Calculations on the KLi₂F₃ (1 0 0) surface (I4/mmm) (7.5 Å thick) with DFT-r2SCAN yield an electron affinity χ of 0.5 eV.

With DFT-HSE06, we obtain for the CsZnInP₂ (0 1 0) surface (C2/m) (8.3 Å thick) an electron affinity χ of 2.7 eV.

Calculations on a sheet of Hf3S4SeTe (Cm) (2 layers) with HSE12s yield an electron affinity χ of 4.9 eV.

With optB86b-vdW, we obtain for the bismuth triselenide (1 0 0) surface (P2₁/m) (14.4 Å thick) an electron affinity χ of 4.7 eV.

Calculations on the alpha-quartz germanium oxide (101̄1) surface (P3₁21) (6.9 Å thick) with DFT-r2SCAN yield an electron affinity χ of 5.7 eV.

With BLYP, we obtain for the (100) surface of CuInS2 (Pnma) (12.8 Å film) an electron affinity χ of 4.5 eV. In the lab, CuInS2 (chalcopyrite, I-42d) shows an electron affinity of 4.04 eV.

Calculations on the (010) surface of SrLaAgSTe2 (Cmcm) (21.6 Å film) with DFT-r2SCAN yield an electron affinity χ of 2.5 eV.

Calculations on the Mn₂TiSe₄ (0 1 0) surface (Cm) (5.2 Å thick) with HISS yield an electron affinity χ of 5.3 eV.

Calculations on the In₅P₄Sb (1 0 0) surface (Imm2) (8.5 Å thick) with sX-LDA yield an electron affinity χ of 4.0 eV.

With DFT-HSE06, we obtain for the (11-20) surface of La2PtSe (P63/mmc) (6.2 Å film) (remark: doubtful: this k-mesh is coarse for a metal) an electron affinity χ of 2.6 eV.

With DFT-HSE06, we obtain for the VSiSb (1 0 0) surface (P4/nmm) (3.5 Å thick) an electron affinity χ of 4.2 eV.

Calculations on the Pb₂SnS₂Te (101̄0) surface (P3̄m1) (3.7 Å thick) with DFT-PBEsol (remark: doubtful: the cell's symmetry or starting geometry may have kept it from a lower structure) yield an electron affinity χ of 3.8 eV.

With r2SCAN+D3(BJ)-ATM, we obtain for a neutral Cl vacancy in a sheet of CaOCl (24-atom cell) (remark: doubtful) an electron affinity χ of 5.1 eV.

With WC, we obtain for the Rb₃AuI₂ (1 0 0) surface (I4/mmm) (7.6 Å thick) an electron affinity χ of 1.8 eV.

With HISS, we obtain for the YHOSe (0 1 0) surface (P2₁/m) (13.8 Å thick) an electron affinity χ of 1.8 eV.

With DFT-r2SCAN, we obtain for the lithium hexafluorostannate (0 0 1) surface (P4₂/mnm) (9.2 Å thick) an electron affinity χ of 2.8 eV.